First-principles data

| formula | symmetry | theory | bulk modulus [GPa] |
|---|---|---|---|
| Be3Ir5Si2 | R-3m | DFT (r2SCAN) | 289 |